Crystal  Space group  Case  Method  Result
orthorhombic W2Mo  #69  (001) surface, 13.4 Å slab  DFT-PBEsol  specific surface energy 3.49 J/m^2
monoclinic InGaS3  #12  (100) surface, 8.0 Å slab  DFT (LDA)  ionization potential 6.72 eV